Computed values

NiCo2HfO6 (R3) (+1.6% biaxial strain in the (0001) plane) was studied in HSE06, where its electron effective mass equals 1.37 m_e. Within HSE06, Sc8AsP3Te4 (R-3m) is found to have a density of states within about 0.4 eV of the Fermi level of 0.343 states/eV per atom. ordered InSb0.2As0.8 (I4/mmm, no. 139) was studied in r2SCAN, where its formation energy equals -0.11 eV/atom. C4H10F4SiS2 (P21/c, no. 14) was studied in r²SCAN+D3(BJ), where its volume equals 9.8 Å³/atom. Within r2SCAN, cesium rubidium manganese fluoride (CsRbMnF5) (Pmmm, no. 47) is found to have a magnetic moment of 0.50 μB/atom. LaClAt2 (R3m) was studied in N12-SX, where its electron effective mass equals 0.68 m_e. In4Ga2Sb3As3 (P-4m2, no. 115) was studied in LAK, where its computed band gap equals 0.19 eV. Within PBEsol, intermetallic Fe3Al5 (P4/mmm, no. 123) is found to have an elastic constant C44 of 147.0 GPa, a Poisson's ratio (Hill average) of 0.233, a longitudinal speed of sound in a polycrystal of 7.736 km/s, a transverse speed of sound in a polycrystal of 4.566 km/s and an elastic Debye temperature of 651.9 K. Within r2SCAN, Ba3IrO6 (C2/m) is found to have a largest spin moment on one atom of 1.652 μB. Within PBEsol, scheelite-type hafnium germanate is found to have a computed band gap of 4.22 eV. Within optB88-vdW, Ti (P6/mmm) (+0.5% uniaxial strain along [0001]) is found to have a mean Fermi velocity of 2.225 10⁵ m/s. Within LDA, Zr3TiS8 (R-3m) (at 1 GPa) is found to have a computed smallest direct gap of 0.341 eV.